PET-OMat-S (machine-learned potential) gives HfTiRuFe (P4mm) (remark: without LO-TO splitting) a highest-frequency Γ mode without LO–TO splitting of 306 cm⁻¹.